HSE06 on r²SCAN geometries predicts that an In atom (bonded to 6 O at 2.07 to 2.31 Å) in a-InGaZnO₄ at a low density of 4.75 g/cm³ (defect-free quenched configuration #5) (remark: such values missed their lab check, which had only other elements; a learned potential made the glass) has a ¹¹⁵In NMR quadrupolar coupling parameter C_Q of 232 MHz.